Calculated properties

formula & space group & functional & result \\
\hline
Nb$_{2}$Ni$_{4}$Al$_{3}$Ge$_{3}$ (niobium nickel aluminum germanide) & No. 139 & HSE06 & ΔE$_{f}$ -0.42 eV/atom \\
Rh2IrAl3 & P4/mmm & r2SCAN & cell volume per atom 13.3 Å³/atom \\